First-principles data

Task: estimate the DFT-r2SCAN result for Ga3AlIn2Sb6 (Cm, #8) (remark: doubtful: the cells may differ in a second way, such as a distortion that only some of them made, so their differences needn't come from the stated change).
Answer: avg. distance from Al to its 5 NNs 2.825 Å

Q: What does DFT-PBEsol give for AlGaO3 (Pm, #6)?
A: The avg. distance from Al to its 5 NNs is 1.911 Å and the avg. distance from Ga to its 5 NNs is 1.971 Å.